First-principles data

GaN(10-10), with one OH on each top Ga and one H on each top N, etch step *Ga + *NH + HCl(g) + H2O(g) → *Ga-Cl + *NH-H + H2O(g) (HCl splitting its H-Cl bond over Ga and NH, with H2O as the proton's relay), 0.99 nm² cell; r2SCAN+rVV10; Ga-Cl distance at the transition state (a bond that the reaction forms) 2.70 Å; O-H distance at the transition state (a bond that the reaction forms) 0.98 Å; N-H distance at the transition state (a bond that the reaction forms) 1.11 Å; scissile Cl–H bond length in the transition structure 2.31 Å; scissile O–H bond length in the transition structure 1.55 Å